DFT results

When Sr2OsH6 (space group Fm-3m) is calculated with DFT-r2SCAN, the formation energy is -0.69 eV per atom.
When NbRuO$_4$ (space group Cmmm, no. 65) is calculated with DFT-r2SCAN, the formation energy is -2.04 eV per atom.
We ran DFT-r2SCAN on the (010) surface plane of K$_3$Se$_5$ (space group P1, no. 1) (remark: may be polar) and found that its surface energy σ is 0.19 J/m2.
We ran DFT-PBEsol on the (101) surface of In4Se3 (space group Pnnm) and found that its surface energy σ is 0.36 J/m2.
When the (331) surface plane of CdMg$_3$Te$_4$ (space group P-43m, no. 215) is calculated with r²SCAN+rVV10, the surface energy σ is 0.54 J/m2.
When TiHf$_3$Ra$_4$O$_{12}$ (space group P4/mmm, no. 123) (carriers: holes) is calculated with HSE06 without spin-orbit coupling, averaged at 300 K, over all directions, the average hole effective mass (HSE06, no SOC) is 3.56 m₀.
When BiZnCs (space group P4/nmm, no. 129) is calculated with r²SCAN+rVV10, the cell volume per atom is 34.6 Å3/atom.
We ran r²SCAN+rVV10 on PtScGe (space group Pnma, no. 62) and found that its elastic shear modulus is 56 GPa and its elastic modulus is 149 GPa.
When Ti5ZnGa3 (space group P63/mcm) is calculated with DFT-r2SCAN, the K$_0$ is 124 GPa.
We ran r²SCAN+rVV10 on TiTlRbO$_3$ (space group Cmcm, no. 63) and found that its cell volume per atom is 18.7 Å3/atom.
We ran Boltzmann equation in r²SCAN on Gd$_2$SrO$_4$ (space group Pnma, no. 62) and found that its ratio of coherence conductivity κ$_c$ to total lattice thermal conductivity κ$_L$ at 300 K (BTE with the r2SCAN functional) is 14.63 % and its mean phonon Γ/ω at 300 K (r2SCAN BTE) is 3.48 %.
When InLa$_2$ (space group P6$_3$/mmc, no. 194) is calculated with DFT-PBEsol, the elastic shear modulus is 17 GPa and the elastic modulus is 46 GPa.
We ran fully quasi-harmonic phonons in HSE06 (with r²SCAN's k-mesh correction) on CdMg$_2$O$_3$ (space group Cmc2$_1$, no. 36) and found that its average linear thermal expansion coefficient at 300 K (HSE06, full QHA) is 5.0 ppm/°C.
We ran r²SCAN+rVV10 on ottemannite tin sesquisulfide and found that its K$_0$ is 30 GPa.
When CdMgTe$_2$ (space group I-42d, no. 122) is calculated with DFT-r2SCAN, the magnetization M is 0.00 μB/atom.
When the (11-20) surface plane of wurtzite zinc telluride is calculated with DFT-r2SCAN, the ionisation energy is 5.44 eV. Experimentally, ZnTe (F-43m) has an ionisation energy of 5.79 eV.
When CuIn2AsTe2 (space group Cc) is calculated with DFT-HSE06, the calculated energy gap is 0.70 eV.
When the (310) surface plane of Ag$_5$Te$_4$ (space group I4/m, no. 87) is calculated with r²SCAN+rVV10, the WF is 4.99 eV.
We ran the Bethe-Salpeter equation (on r²SCAN's bands, from G0W0's gap) on In$_2$Sc$_4$O$_9$ (space group P-1, no. 2) (gap: G0W0) and found that its calculated excitation energy of the lowest bright exciton (using the G0W0 quasiparticle gap) is 5.21 eV.
When α-B2O3 (space group P3121) (temperature: 300) is calculated with Boltzmann equation in PET-MAD, on a structure that the potential relaxed and DFT didn't, the direction-averaged lattice thermal conductivity at 300 K from the phonon BTE with a machine-learning interatomic potential is 8.10 W/(m·K), the largest principal value of the lattice thermal conductivity tensor at 300 K (machine learning interatomic potential, phonon BTE) is 9.77 W/(m·K), the lowest directional lattice thermal conductivity at 300 K from the Boltzmann transport equation with a machine-learning interatomic potential is 4.75 W/(m·K), the ratio of κ$_L$ along the most conductive direction to that along the least conductive at 300 K (Boltzmann transport, ML interatomic potential) is 2.06, the Tr(κ$_L$)/3 of the isotope-pure crystal at 300 K from the phonon Boltzmann equation with an ML interatomic potential is 8.47 W/(m·K) and the phonon ⟨Γ/ω⟩ at 300 K (MLIP, BTE) is 1.22 %. In the lab, B2O3 (amorphous) shows a thermal conductivity of 0.52 W/(m K) (298 K, hot-wire).
We ran Boltzmann equation in r²SCAN on La$_4$Sr$_3$O$_9$ (space group Cc, no. 9) and found that its ratio of coherence conductivity κ$_c$ to total lattice thermal conductivity κ$_L$ at 300 K (BTE with the r2SCAN functional) is 26.78 %, its r2SCAN Boltzmann-transport lattice thermal conductivity anisotropy (highest/lowest direction) at 300 K is 1.05, its smallest principal value of the lattice thermal conductivity tensor at 300 K calculated with the r²SCAN functional is 2.33 W/(m·K), its mean phonon Γ/ω at 300 K (r2SCAN BTE) is 3.37 % and its lattice thermal conductivity (κ$_{xx}$ + κ$_{yy}$ + κ$_{zz}$)/3 at 300 K (r2SCAN, BTE) is 2.40 W/(m·K).
When ZrOTe (space group P4/nmm) is calculated with Boltzmann equation in r²SCAN+rVV10, the ratio of coherence conductivity κ$_c$ to total lattice thermal conductivity κ$_L$ at 300 K (BTE with the r2SCAN functional) is 1.00 %, the lattice thermal conductivity anisotropy κ$_{max}$/κ$_{min}$ at 300 K (dispersion-corrected r2SCAN) is 6.49, the κ$_{lat}$ along the lowest-conductivity axis (T = 300 K, BTE, r²SCAN) is 2.09 W/(m·K), the mode-averaged phonon linewidth normalized by frequency at 300 K in r2SCAN with van der Waals corrections is 1.7 % and the lattice thermal conductivity (κ$_{xx}$ + κ$_{yy}$ + κ$_{zz}$)/3 at 300 K (r2SCAN, BTE) is 9.73 W/(m·K).
We ran DFT-r2SCAN on MnCd$_3$Te$_4$ (space group I-42m, no. 121) (temperature: 300, grain: 50) (remark: without scattering by spins) and found that its maximum directional lattice thermal conductivity at 300 K from the Boltzmann transport equation with r2SCAN is 4.86 W/(m·K), its isotope-pure κ$_{ph}$ at T = 300 K, averaged over directions (BTE, r2SCAN) is 4.82 W/(m·K), its lattice contribution to the thermal conductivity along a at 300 K (Boltzmann transport, r2SCAN functional) is 4.86 W/(m·K), its r2SCAN lattice thermal conductivity κ$_L$ in the b direction at 300 K from the phonon Boltzmann equation is 4.86 W/(m·K) and its lattice contribution to the c-axis thermal conductivity at 300 K from Boltzmann transport theory at the r2SCAN level is 4.61 W/(m·K).
When the (0001) surface of MoAlSi (space group P3212) is calculated with DFT-r2SCAN, the surface energy σ is 2.21 J/m2.